orthorhombic B2C2Mg (space group Pnnm, orthorhombic), pressure: 20 GPa; HSE06; calculated VBM–CBM gap 1.58 eV
cubic AlPd3 (space group Pm-3m, cubic); r2SCAN+D3(BJ); calculated VBM–CBM gap 0.00 eV
tetragonal Bi2O2Se (space group I4/mmm, tetragonal), pressure: 10 GPa; GLLB-SC; calculated VBM–CBM gap 1.57 eV
rhombohedral BaCuSnZn (space group R3m, rhombohedral), lattice parameters set to BaCuZnAl values; HSE06; calculated VBM–CBM gap 0.00 eV
trigonal ordered In0.5Al0.5N (space group P3m1, trigonal), (11-20) biaxial strain, ε = +1%; evGW0@r2SCAN; calculated VBM–CBM gap 1.98 eV [experiment: In0.5Al0.5N (alloy, wurtzite, P63mc): optical gap 2.56 eV (film, sputtered on sapphire, degenerate n-type 10^20-10^21 cm-3, Burstein-Moss shifted)]
hexagonal HfO4Si (space group P6_3mc, hexagonal), lattice parameters set to TiSiO4 values; GW (G0W0 from HSE06); calculated VBM–CBM gap 7.65 eV [experiment: unstrained HfO4Si (amorphous): band gap 6.0 eV]
monoclinic NS (space group P2_1/c, monoclinic), pressure: 3 GPa; HSE06+D3 (remark: doubtful: a label or description may not fit the structure that was computed); calculated VBM–CBM gap 2.81 eV
rhombohedral ordered Si0.5Ge0.25Sn0.25 (space group R-3m, rhombohedral); r2SCAN+SOC; calculated VBM–CBM gap 0.00 eV
GaAl3As3Sb (space group Cm), -1% biaxial strain in the (100) plane; DD-RSH-CAM; calculated VBM–CBM gap 1.54 eV
RbC2N2I3 (space group Pmmn); LDA; calculated VBM–CBM gap 3.09 eV
trigonal ordered Mg0.25Cd0.25Zn0.5O (space group P3m1, trigonal); MVS; calculated VBM–CBM gap 1.04 eV
tetragonal LaRhSn3 (space group I4mm, tetragonal); HSE06; calculated VBM–CBM gap 0.00 eV